1. La2ScYO6 (P2_1/c): MACE-MPA-0 (machine-learned potential) lowest optical-branch frequency at the BZ center (negative for an imaginary mode) 81.60 cm^-1
2. Ga2AlAs3 (Cm), Cm order with 50% unlike pairs: r²SCAN (remark: doubtful: it includes the strain energy of another functional's geometry) total energy with respect to the Cm configuration with 44% unlike-atom pairs 0.297 meV atom⁻¹